Calculated properties

the reaction CHCCCHCO* → CHCCCHC* + O* on Ir(100) / harmonic transition-state theory on r²SCAN+rVV10//rev-vdW-DF2 (remark: the same calculation in rev-vdW-DF2 missed its lab check on barriers) / log10 of the rate constant of the forward reaction in s⁻¹ at 200 °C 2.4 / log10 of the rate constant of the forward reaction in s⁻¹ at 300 °C 4.1 / log10 of the rate constant of the forward reaction in s⁻¹ at 400 °C 5.3 / log10 of the reverse reaction rate per site in s⁻¹ at unit coverages and 300 °C 6.2
RhO(hfac)* → Rh(hfac)* + O* on Rh(100), hfac: hexafluoroacetylacetonate / RPBE//rev-vdW-DF2 / intrinsic activation energy of the surface step, from the adsorbed reactant 0.45 eV
hexagonal La2O3 (P-3m1), Y on La's site next to Zr on La's site, in its lowest form at each charge / r2SCAN meta-GGA (remark: not checked against measurements) / minimum principal component of the elastic dipole tensor, charge state -1, Fermi level at the valence band maximum (positive for expansion) -10.9 eV / elastic dipole P_mid (intermediate eigenvalue, positive for outward expansion of the crystal), charge -1, EF = VBM -4.2 eV / elastic dipole tensor, max. principal value (q = -1, EF at VBM, > 0 for expansion) -3.9 eV
amorphous In-Zn oxide (In:Zn = 1:5), Zn atom (bonded to 3 O; to 4 O without the defect; 2.35 Å from the defect) at an O vacancy with one H 2.3 Å away (charge -1; as H on metal; the missing O was bonded to 1 In and 4 Zn; the metals nearest to the vacant site are Zn at 1.5 Å, Zn at 1.7 Å, Zn at 2.0 Å, Zn at 2.4 Å and In at 2.4 Å) / HSE06 on r²SCAN geometries (remark: such values missed their lab check; a learned potential made the glass; it may ionize in a larger cell; metals trap two of the electrons, and in HSE06 such forms are almost never as stable as charge +1) / QCC C_Q for Zn-67 32.8 MHz
Si0.5Ge0.5(100), with OH on each dimer's Si and H on its Ge, on alternate sides of the row, etch step (*Ge)2(*GeH)Si(OH) + H2O(g) → (*Ge)(*GeH)Si(OH)2 + *GeH (H2O breaking the Si-Ge back bond), at the Si that starts bonded to O at 1.66, Ge at 2.38, Ge at 2.39 and Ge at 2.46 Å, whose 2.39 Å bond breaks, 1.22 nm² cell / rev-vdW-DF2//r²SCAN+rVV10 (remark: not checked against measurements; one random arrangement of the alloy) / E_ads of the reactant (negative if bound) -0.61 eV / reaction energy from separated reactants to product -0.38 eV / reaction energy E_rxn of product formation at the best site located, referenced to infinitely separated reactants -0.43 eV
InGaZnO4 with an amorphous structure, O atom (bonded to 1 In and 2 Ga; 2.90 Å from the defect) at an O vacancy holding two H (charge 0; as one H on metal and a hydroxyl; the missing O was bonded to 3 In; nearest metals In at 2.0 Å, In at 2.2 Å, In at 2.3 Å, Zn at 3.0 Å and In at 3.2 Å) / HSE06 on r²SCAN geometries (remark: such values missed their lab check; a learned potential made the glass; includes a lasting rearrangement of the glass) / ¹⁷O C_Q 5.49 MHz
ferroelectric lithium tantalate, Li-site Pt (Pt_Li) / r2SCAN meta-GGA / distance between Pt and its nearest neighbor O in the +3 charge state 2.01 angstrom / off-center displacement of Pt (charge state +3) 0.28 angstrom / distance between Pt and its nearest neighbor O in the +1 charge state 2.04 angstrom / off-center displacement of Pt (charge state +1) 0.26 angstrom / distance between Pt and its nearest neighbor O in the -1 charge state 2.01 angstrom / off-center displacement of Pt (charge state -1) 0.88 angstrom
α-quartz silica (#154), K-Al pair (K_i–Al_Si), ground-state configuration in each charge state / DD-r²SCAN (remark: depends on the cell's size; not checked against measurements) / lowest principal value of the force dipole tensor at defect charge q = 0 (positive when it dilates the crystal) 6.8 eV / intermediate eigenvalue of the elastic dipole tensor in charge state 0 (positive for lattice expansion) 8.4 eV / highest principal component of the elastic dipole tensor, P_max (charge state 0, positive for expansion of the host) 14.8 eV